r2SCAN run on rhombohedral RhLa2Se (space group R-3m), Cl_Se center, 1 in 7 finished: unit-cell parameter a = 4.168 Å, c lattice constant = 22.17 Å, average distance from the dopant site to its 6 nearest neighbors = 3.213 Å, relative change in volume per atom = 0.044 %